Calculated properties

When the interstitial-interstitial B–O complex in aluminum (Fm-3m, no. 225) (108-site supercell, B–O distance 2.62 Å, no shared host neighbors, B coordinated by 4 Al and O by 4 Al) is calculated with r²SCAN, the change in relaxation volume upon pair formation is 2.8 Å³, the maximum host-atom displacement is 0.40 angstrom, the Bader charge on B is -3.48 e, the minimum B-Al distance is 2.06 angstrom, the Bader charge on O is -1.84 e and the minimum O-Al distance is 1.83 angstrom. When the interstitial-interstitial H–N complex in tantalum (Im-3m, no. 229) (separated by 3.74 Å, 1 host atom adjacent to both, 4 Ta around H, 6 Ta around N, 108-site supercell) is calculated with r²SCAN, the change in relaxation volume upon pair formation is -0.1 Å³, the maximum host-atom displacement is 0.38 angstrom, the Bader charge on H is -0.70 e, the minimum H-Ta distance is 1.91 angstrom, the Bader charge on N is -1.78 e and the minimum N-Ta distance is 2.03 angstrom. When the F_Cu-N_i pair in copper (Fm-3m, no. 225) (108-site supercell, pair distance 2.62 Å, no shared host neighbors, N coordinated to 5 Cu) is calculated with r²SCAN, the change in relaxation volume upon pair formation is 0.1 Å³, the maximum host-atom displacement is 0.17 angstrom, the Bader charge on F is -0.75 e, the minimum F-Cu distance is 2.15 angstrom, the off-center displacement of F is 0.77 angstrom and the Bader charge on N is -1.10 e. When the interstitial-interstitial N–O complex in copper dialuminide (I4/mcm, no. 140) (θ phase, 96-site supercell, N–O distance 4.42 Å, no common host neighbours, N coordinated by 4 Al and O by 4 Al) is calculated with r²SCAN, the change in relaxation volume upon pair formation is 0.1 Å³, the maximum host-atom displacement is 0.30 angstrom, the Bader charge on N is -2.41 e, the minimum N-Al distance is 1.88 angstrom, the Bader charge on O is -1.83 e and the minimum O-Al distance is 1.90 angstrom. When the Ti_Mo-C_i pair in molybdenum (Im-3m, no. 229) (108-site supercell, pair separation 3.52 Å, 2 common host neighbors, C coordinated by 6 Mo) is calculated with r²SCAN, the change in relaxation volume upon pair formation is 0.1 Å³, the maximum host-atom displacement is 0.38 angstrom, the Bader charge on Ti is 1.21 e, the minimum Ti-Mo distance is 2.74 angstrom, the off-center displacement of Ti is 0.02 angstrom and the Bader charge on C is -1.50 e. When the interstitial O-O pair in cobalt (Fm-3m, no. 225) (supercell of 108 lattice sites, O–O distance 4.30 Å, no shared host neighbours, 6 Co neighbours per O, spins parallel) is calculated with r²SCAN, the change in relaxation volume upon pair formation is 0.1 Å³, the maximum host-atom displacement is 0.18 angstrom, the Bader charge on O is -1.16 e and the minimum O-Co distance is 1.92 angstrom. We ran r²SCAN on the Cu_Ir-C_i pair in iridium (Fm-3m, no. 225) (108-site supercell, pair separation 3.36 Å, 3 common host neighbors, C coordinated by 6 Ir) and found that its change in relaxation volume upon pair formation is -0.1 Å³, its maximum host-atom displacement is 0.11 angstrom, its Bader charge on Cu is 0.39 e, its minimum Cu-Ir distance is 2.69 angstrom, its off-center displacement of Cu is 0.04 angstrom and its Bader charge on C is -0.61 e. When the defect complex of Al_Si with off-centre O_Ni in nickel monosilicide (Pnma, no. 62) (MnP structure, supercell of 96 sites, solute–solute distance 1.81 Å, site-to-site distance 2.36 Å, no shared host neighbours, O with 2 Si neighbours) is calculated with r²SCAN, the change in relaxation volume upon pair formation is 0.0 Å³, the maximum host-atom displacement is 0.19 angstrom, the Bader charge on Al is 2.03 e, the minimum Al-Ni distance is 2.33 angstrom, the off-center displacement of Al is 0.42 angstrom and the Bader charge on O is -1.72 e.